Q: What does rSCAN give for Hg3CdS4 in P-43m, cubic (fixed MgHg3S4 cell)?
A: The electron effective mass is 0.04 m_e.

Q: What does DFT-r2SCAN give for Hg2Ag3CuSi2S8 in P1, triclinic?
A: The electron effective mass is 0.20 m_e.

Q: What does r²SCAN+D3(BJ) give for C18H18Cl2N2O2 in P-1 (-3% biaxial strain in the (010) plane)?
A: The electron effective mass is 3.57 m_e.

Task: estimate the DFT-PBEsol result for Sc2LuMg3N3O3 in C2/m, monoclinic.
Answer: electron effective mass 0.19 m_e

Task: estimate the DFT-PBEsol result for SnMg6O8 in Fm-3m, cubic ((001) biaxial strain, ε = +0.75%).
Answer: electron effective mass 0.33 m_e

Q: What does MS1 give for SrPbSTe in R3m, rhombohedral?
A: The electron effective mass is 0.24 m_e.

Task: estimate the rSCAN result for Cd5MgS5Se in P3m1, trigonal.
Answer: electron effective mass 0.16 m_e

Task: estimate the DFT-HSE06 result for La2YIn3Se6 in C2/m.
Answer: electron effective mass 0.62 m_e

Q: What does r²SCAN+D3(BJ) give for 1T-HfSe2 in P-3m1?
A: The electron effective mass is 0.49 m_e.

Task: estimate the rev-vdW-DF2 result for Sn2ZrS4Se2 in C2/m, monoclinic (remark: doubtful: the gap is so narrow that the bands may be inverted).
Answer: electron effective mass 0.80 m_e

Q: What does HSE06+D3 give for CClSb in I4mm, tetragonal (at 1.5 GPa)?
A: The electron effective mass is 0.76 m_e.

Q: What does DFT-r2SCAN give for MoAl6O12 in R-3, rhombohedral (remark: doubtful)?
A: The electron effective mass is 6.67 m_e.

Task: estimate the HSE06+D3 result for Zr2PdS6 in P-1.
Answer: electron effective mass 0.44 m_e

Task: estimate the TPSS result for Al3In2P5 in R3m, rhombohedral ((0001) biaxial strain, ε = -2%).
Answer: electron effective mass 0.34 m_e

Q: What does DFT-HSE06 give for PbCd3S3Se in Amm2, orthorhombic?
A: The electron effective mass is 0.24 m_e.

Q: What does DFT-PBEsol give for Al4GaP4As in I-4, tetragonal (remark: doubtful)?
A: The electron effective mass is 0.32 m_e.

Q: What does TM give for Al5Ga3P7As in R3m, rhombohedral?
A: The electron effective mass is 0.35 m_e.

Q: What does N12-SX give for NiMg3O4 in Cmmm, orthorhombic (remark: doubtful)?
A: The electron effective mass is 1.89 m_e.

Task: estimate the TASK result for ZnHgCd2SeTe3 in Pmm2, orthorhombic.
Answer: electron effective mass 0.11 m_e

Task: estimate the MVS result for SnCa3O5 in I4/mcm, tetragonal.
Answer: electron effective mass 0.43 m_e

Q: What does DFT-PBEsol give for LiK5SbAs in R3m, rhombohedral?
A: The electron effective mass is 0.13 m_e.

Q: What does rVV10 give for phenanthrene (C14H10) (at 2 GPa) (remark: doubtful)?
A: The electron effective mass is 2.32 m_e.

Task: estimate the LMBJ result for montroydite (HgO).
Answer: electron effective mass 1.17 m_e

Q: What does PBEsol+D3(BJ) give for monoclinic tetrathiafulvalene (C6H4S4) (remark: doubtful)?
A: The electron effective mass is 1.37 m_e.